monoclinic HfO2 (space group P21/c), Nb on Hf's site next to interstitial H, charge -1, spin 1/2, about C1 symmetry, nucleus: O with 2 Hf at 2.02 to 2.11 Å and 1 Nb at 2.08 Å, 2.08 Å from the atom with the most spin by HSE06 hybrid DFT => isotropic ¹⁷O HFCC 3.86 MHz, ¹⁷O dipolar hyperfine coupling T (A∥ = a_iso + 2T) -3.99 MHz, ¹⁷O quadrupole coupling constant -1.25 MHz, electric field gradient asymmetry parameter 0.83, spin density integrated over the atom's Voronoi cell 0.039 electrons, atomic p spin population ρp (PAW sphere) 0.007 electrons
alpha-Al2O3, C–Si defect pair (C_{O}–Si_{Al}), charge +2, spin 1/2, about C1 symmetry, nucleus: O with 4 Al at 1.83 to 1.99 Å, 2.51 Å from the atom with the most spin by HSE06 hybrid DFT => isotropic ¹⁷O HFCC -18.5 MHz, ¹⁷O dipolar hyperfine coupling T (A∥ = a_iso + 2T) -9.20 MHz, ¹⁷O quadrupole coupling constant 2.51 MHz, electric field gradient asymmetry parameter 0.27, spin density integrated over the atom's Voronoi cell 0.053 electrons, local s-channel spin population (PAW-sphere projection) 0.002 electrons